DFT results

crystal, space group, case, method, remark, substitutional energy [eV]
Co3V, Pm-3m, "Nb-for-vanadium substitution, site fraction 1/8", r2SCAN meta-GGA, -, 0.22
Al3Ru2, I4/mmm, "Bi-for-Ru substitution, site fraction 1/10", HSE06 hybrid DFT, -, 4.82
AlZr6Te2, P31m, "P-for-Te substitution, site fraction 1/6", r2SCAN+SOC, -, -1.11
B2 RuTi, -, "Nb-for-Ti substitution, site fraction 1/16", optPBE-vdW, doubtful: it includes the strain energy of another functional's geometry, 0.95
SrCa2WN4, Pmn21, "Ba substituting for Sr, 1 in 4", HSE06 hybrid DFT, doubtful: it includes the strain energy of another functional's geometry, 0.24
B5N4P, Imm2, "O-for-N substitution (site 2 of 2), site fraction 1/20", BEEF-vdW, doubtful: it includes the strain energy of another functional's geometry, 1.23
Ge4SSe3, P21, "P-for-S substitution, site fraction 1/4", HSE06 hybrid DFT, doubtful: it includes the strain energy of another functional's geometry, 1.62
Ni8N, Fm-3m, "Co-for-Ni substitution (13-fold site), site fraction 1/32", DFT (PBEsol), -, 0.01
ScGe2, C2/c, "Si-for-Ge substitution (site 2 of 3), site fraction 1/32", r2SCAN meta-GGA, -, 0.17
Cu2MgSiSe4, Pmn21, "Sb-for-Se substitution (site 1 of 3), site fraction 1/16", r2SCAN meta-GGA, -, 2.05
PtY2Si3, P6/mmm, "Zn-for-Si substitution, site fraction 1/12", vdW-DF3-opt2, doubtful: it includes the strain energy of another functional's geometry, 0.68
Sn2Au, C2/c, "Bi-for-Sn substitution, site fraction 1/16", PET-MAD-S 1.6 (machine-learned potential), -, -0.05
Ta2Zn3O8, C2/c, "Ca-for-Zn substitution (site 2 of 2), site fraction 1/6", MACE-MPA-0+D3(BJ) (machine-learned potential), -, -3.64
Ca2AgIn, Fm-3m, "Pt substituting for Ag, 1 in 8", r2SCAN meta-GGA, -, -0.94
chalcopyrite AlAgSe2, I-42d, "Pb-for-Ag substitution, site fraction 1/10", r2SCAN+rVV10, -, 1.61
AgTi2, I4/mmm, "Si-for-Ti substitution, site fraction 1/18", DFT-LDA, doubtful: it includes the strain energy of another functional's geometry, -0.78